First-principles data

We ran r2SCAN with HSE06 band edges on a Mn_V center in V3AlO9 [No. 15] (site multiplicity 4, Wyckoff letter e, coordinates 0 0.49 0.25) (remark: further charges may be stable) and found that its (+/2+) double donor level above the valence band is 0.60 eV, its (+/2+) double donor level below the conduction band is 3.30 eV, its (0/+) donor level above the valence band is 1.34 eV, its (0/+) donor level below the conduction band is 2.56 eV, its (-/0) acceptor level above the valence band is 2.91 eV and its (-/0) acceptor level below the conduction band is 0.98 eV.
We ran r2SCAN+rVV10 with HSE06 band edges on a Gd_In center in CuAu-ordered AlInAs2 [No. 115] (under the most favorable growth conditions for the defect) and found that its formation energy with the Fermi level at midgap is 1.95 eV.
We ran r2SCAN on PtFe4Ta [No. 216] and found that its energy of the lowest-lying plasmon is 16.95 eV.
When Au2Cu2Hf [No. 166] is calculated with r2SCAN, the electric field gradient (EFG) Vzz at gold nuclei is 4.56 ×10²¹ V/m², the Au quadrupolar asymmetry parameter ηQ is 0.00, the absolute value of eQV_zz/h at the gold nucleus is 60.3 MHz and the highest Au NQR frequency is 30.2 MHz.
We ran r2SCAN on a neutral Hf vacancy in Hf2TiO6 [P42/mnm] (Hf-rich) and found that its energy of formation is 15.51 eV.
We ran r2SCAN with HSE06 band edges on interstitial O in anatase TiO2 [I41/amd] (remark: further charges may be stable) and found that its full width at half maximum of the emission band at 300 K for electron capture at charge +3 is 0.73 eV.
We ran r2SCAN with spin–orbit coupling on free holes in W2GaLiO8 [No. 13] (remark: The holes are so heavy that they may hop rather than move in bands, which the calculation assumes) and found that its maximum PF/τ at 600 K is 22 ×10¹⁰ W/(m K² s) and its maximum PF/τ at 900 K is 21 ×10¹⁰ W/(m K² s).
We ran r2SCAN+rVV10 on IrBa6Se2Br3 [No. 12] and found that its cell volume per atom is 36.4 Å^3/atom.
We ran r2SCAN with spin–orbit coupling on Mn2Sr4O7 [No. 14] and found that its mL(Mn) with spins along the c direction is -0.011 μ_B and its Mn orbital moment for magnetization along the b axis is -0.008 μ_B.
We ran r2SCAN+rVV10 on HgAgTlBr4 [No. 11] and found that its absolute value of eQV_zz/h at the mercury nucleus is 308 MHz and its highest Hg NQR frequency is 168 MHz.
We ran r2SCAN on a-Al0.9La0.1O1.5/Ge7Sn (remark: a learned potential made the glass; this method failed its lab check) and found that its ρ (insulator) is 3.393 g/cm^3 and its relative permittivity of the insulating film at optical frequencies is 2.827.
We ran r2SCAN with HSE06 band edges on interstitial B in Li3BN2 [P21/c] (remark: further charges may be stable) and found that its (2-/-) double acceptor level above the valence band is 3.91 eV, its (2-/-) double acceptor level below the conduction band is 0.79 eV, its (3-/2-) triple acceptor level above the valence band is 4.39 eV and its (3-/2-) triple acceptor level below the conduction band is 0.32 eV.
We ran r2SCAN with HSE06 band edges on an O_i center in strontium orthogermanate [No. 70] (under the most favorable growth conditions for the defect) and found that its defect formation energy ΔHD,q (q = +1, EF = EV) is 1.07 eV.
We ran r2SCAN on the Mössbauer signal from 193Ir nuclei in Zn3PdIr2Zr3 [No. 189] and found that its ΔEQ(Ir) is 4.99 mm/s, its electric field gradient (EFG) Vzz at iridium nuclei is 32.4 ×10²¹ V/m² and its Ir quadrupolar asymmetry parameter ηQ is 0.00.
We ran HSE06 on K3Pm2BiSe6 [C2/m] (remark: 4f levels left out) and found that its calculated fundamental gap including spin–orbit effects is 2.77 eV and its calculated smallest same-k valence-to-conduction gap with SOC is 2.80 eV.
We ran r2SCAN on Ag2F3 [No. 167] and found that its quadratic spin-wave dispersion coefficient is 680 meV Å² and its exchange stiffness is 3.6 pJ/m.
When RhFe2Mn3As3 [No. 38] is calculated with r2SCAN with spin–orbit coupling, the mL(Fe) with spins along the c direction is 0.045 μ_B, the m_orb(Fe) for M ∥ a is 0.035 μ_B and the m_orb(Rh) for M ∥ a is -0.012 μ_B.
We ran r2SCAN on CaN [No. 12] and found that its r.m.s. amplitude of vibration of calcium parallel to the a axis at 298 K is 0.086 Å, its rms vibrational amplitude of Ca in the b direction at 298 K is 0.083 Å, its Ca c-axis RMS displacement at 298 K is 0.082 Å, its r.m.s. amplitude of vibration of nitrogen parallel to the a axis at 298 K is 0.097 Å, its rms vibrational amplitude of N in the b direction at 298 K is 0.099 Å and its N c-axis RMS displacement at 298 K is 0.095 Å.
When a Cl_O center in monoclinic indium niobate (4g site at (0.24, 0.12, 0.6)) is calculated with r2SCAN with HSE06 band edges, the (0/+) donor level below the conduction band is 0.79 eV.
We ran HSE06 on AuCu2F8 [No. 2] and found that its calculated electronic band gap is 0.20 eV.
When a Sb_Ga center in AlGaSb2 [No. 115] is calculated with r2SCAN+rVV10 with HSE06 band edges, the (+/2+) double donor level above the valence band is 0.24 eV and the (+/2+) double donor level below the conduction band is 0.86 eV.
We ran r2SCAN with HSE06 band edges on a C_O center in neodymium metaborate [No. 15] (Wyckoff site 8f, x = 0.1, y = 0.31, z = 0.99, optimal growth conditions for forming this defect) (remark: further charges may be stable) and found that its formation energy with the Fermi level at midgap is 3.76 eV.
We ran r2SCAN+rVV10 on the 193Ir Mössbauer spectrum of Cr2IrTe6 [C2/m] and found that its ΔEQ(Ir) is 0.58 mm/s, its electric field gradient (EFG) Vzz at iridium nuclei is 3.52 ×10²¹ V/m² and its Ir quadrupolar asymmetry parameter ηQ is 0.64.
When CuV2Ti [No. 99] is calculated with r2SCAN with spin–orbit coupling, the MAE/V is 0.16 MJ/m³ and the magnetic anisotropy energy (MAE) is 0.055 meV per magnetic atom.
When Pb3Pt2PdEu2La [No. 38] is calculated with r2SCAN, the electric field gradient (EFG) Vzz at platinum nuclei is 35.5 ×10²¹ V/m² and the Pt quadrupolar asymmetry parameter ηQ is 0.22.
We ran r2SCAN on Cr2PdS4 [No. 227] and found that its modulus of elasticity in shear is 18.3 GPa, its elastic modulus is 51.8 GPa and its universal anisotropy is 3.4.
We ran r2SCAN+rVV10 on Mn3MgSe4 [No. 31] and found that its Mg RMS displacement per axis at 0 K is 0.062 Å, its Mn RMS displacement per axis at 0 K is 0.053 Å and its Se RMS displacement per axis at 0 K is 0.047 Å.
When Ga2MnSc3 [No. 65] is calculated with r2SCAN, the quadratic spin-wave dispersion coefficient is 766 meV Å² and the exchange stiffness is 7.9 pJ/m.
We ran HSE06 with spin–orbit coupling on the In0.4375Al0.5625P–GaAs0.9375P0.0625 heterointerface on a (001) GaAs substrate and found that its conduction band discontinuity ΔEc (positive if higher in GaAs0.9375P0.0625) is -0.117 eV.
We ran r2SCAN with spin–orbit coupling on Rh5CrTi2 [No. 55] and found that its mL(Cr) with spins along the c direction is 0.008 μ_B and its m_orb(Cr) for M ∥ a is 0.019 μ_B.
When a Te_Pb center in rock-salt lead telluride is calculated with HSE06 (remark: further charges may be stable), the (+/2+) double donor level above the valence band is 0.55 eV, the (+/2+) double donor level below the conduction band is 0.60 eV, the (2-/+) transition level above the valence band is 0.64 eV and the (2-/+) transition level below the conduction band is 0.51 eV.
When a neutral V_Sn center in Heusler SnPd2Sc [No. 225] (μ_Sn at the Sn-rich limit) is calculated with r2SCAN (remark: ends as Pd on Sn's site beside a vacancy of Pd), the net moment change is 0.0 μ_B.